First-principles data

formula; symmetry; case; functional; result
AuVO2; R-3m; at 15 GPa; r²SCAN; "density of states within about 0.2 eV of the Fermi level 0.624 states/eV per atom; mean Fermi velocity 3.210 10⁵ m/s"
Mo4SiC2P; No. 187; -; GGA-PBEsol; density of states within about 0.2 eV of the Fermi level 0.615 states/eV per atom
Nb5Mo; P4/mmm; +5.4% shear strain between [001] and [110]; GGA-PBEsol; "density of states within about 0.2 eV of the Fermi level 1.144 states/eV per atom; energy relative to the unstrained cell 5.648 meV/atom; shear stress 1.840 GPa"
LuCoNiAs2; No. 129; with the lattice vectors of LaCoNiAs2; r²SCAN; density of states within about 0.2 eV of the Fermi level 0.537 states/eV per atom
Ti2VSi2; No. 127; -; SCAN+rVV10; density of states within about 0.2 eV of the Fermi level 0.500 states/eV per atom
CoPdNi2Si4; Pm; -1.5% biaxial strain in the (001) plane; MS-B86bl; "density of states within about 0.2 eV of the Fermi level 0.245 states/eV per atom; energy relative to the unstrained cell 5.783 meV/atom; mean in-plane stress, positive in tension -4.948 GPa"
Ti2Co3Ga; No. 166; -; GGA-PBEsol; density of states within about 0.2 eV of the Fermi level 0.989 states/eV per atom
HfZrTi2N4; R3m; at 9 GPa; GGA-PBEsol; density of states within about 0.2 eV of the Fermi level 0.324 states/eV per atom
TaNbCN; R-3m; +3.6% uniaxial strain along [0001], other dimensions held; GGA-PBEsol; "density of states within about 0.2 eV of the Fermi level 0.298 states/eV per atom; energy relative to the unstrained cell 21.07 meV/atom; uniaxial stress, positive in tension 17.17 GPa"
Zr2GeC MAX phase; P63/mmc; -; r2SCAN+SOC; density of states within about 0.2 eV of the Fermi level 0.372 states/eV per atom
LuNiPb; No. 186; at 2 GPa; r²SCAN; density of states within about 0.2 eV of the Fermi level 0.671 states/eV per atom
UCo2Ge2; No. 139; -; PBEsol+SOC; "density of states within about 0.2 eV of the Fermi level 1.556 states/eV per atom; largest spin moment on one atom 1.164 μB; largest orbital moment on one atom, in size 1.896 μB"